Computed values

We ran PET-OMat-S (machine-learned potential) on MgSrPH [P-6m2] and found that its Debye temperature from elastic constants is 386.2 K.

We ran r2SCAN meta-GGA on HfTiAg2 [Pmm2] (3 + 3 superlattice) and found that its electronic density of states near the Fermi level (within about 0.4 eV) is 0.545 states/eV per atom.

When a 2D sheet of TaSe2 (tantalum diselenide) is calculated with HSE06+D3(BJ), the electronic density of states near the Fermi level (within about 0.2 eV) is 0.489 states/eV per atom.

When intermetallic Sr2Pd2Ga [Fdd2] is calculated with r2SCAN+D3(BJ) (remark: doubtful: it includes the strain energy of another functional's geometry), the E_form is -0.71 eV atom⁻¹.

When SrY2H8 (strontium yttrium hydride) [P4/mmm] is calculated with SOGGA, the E_form is -0.38 eV atom⁻¹.

We ran SevenNet-0 (machine-learned potential) on GaPdNiSrSi [Pma2] (superlattice period 2 + 2) and found that its E_form is -0.65 eV atom⁻¹.

Experimentally, Mo2C (hexagonal, L'3 type, P63/mmc) has a band gap of 0 eV (a metal, no gap). We ran rev-vdW-DF2 on Mo2C [P-3m1] and found that its calculated Eg is 0.00 eV.

When RbO (rubidium oxide) [Cmce] is calculated with rSCAN, the median optical transition energy E_med is 10.41 eV.

Experimentally, W3Si (Pm-3n) has a band gap of 0 eV (A15, a metal, no gap). When A15 W3Si is calculated with HSE06 hybrid DFT, the calculated Eg is 0.00 eV.

When HfFe4Zn [F-43m] is calculated with DFT (PBEsol), the electronic density of states near the Fermi level (within about 0.4 eV) is 0.837 states/eV per atom, the spin polarization around the Fermi energy is -5.12 % and the largest local magnetic moment (spin contribution) is 1.552 μ_B.

When Sr2LiCuP2 (strontium lithium copper phosphide) [Pmm2] (superlattice period 1 + 1) is calculated with DFT (PBEsol), the E_form is -0.87 eV atom⁻¹.

We ran rev-vdW-DF2 on a sheet of SnGeTe2 (two layers, turned 180°, Sn over a deeper Te) and found that its interlayer binding energy of the bilayer is 0.384 J/m^2.

When intermetallic WNiRh [C2/m] (superlattice period 2 + 2) is calculated with WC (remark: doubtful: it includes the strain energy of another functional's geometry), the E_form is -0.15 eV atom⁻¹.

We ran MS2 on Ni4GeSi [P4/mmm] (remark: doubtful: it includes the strain energy of another functional's geometry) and found that its E_form is -0.20 eV atom⁻¹.

When BaCa2Mg [P4mm] is calculated with DFT (PBEsol), the electronic density of states near the Fermi level (within about 0.4 eV) is 1.162 states/eV per atom, the isotropic shear modulus μ (Hill approximation) is 8.55 GPa, the isotropic Young's modulus in the Voigt–Reuss–Hill (VRH) scheme is 21.96 GPa, the elastic modulus C11 is 24.58 GPa, the elastic modulus C12 is 12.45 GPa and the elastic modulus C13 is 15.58 GPa.

When Sc2ZnS (scandium zinc sulfide) [Cmcm] is calculated with r2SCAN meta-GGA, the electronic density of states near the Fermi level (within about 0.4 eV) is 0.571 states/eV per atom.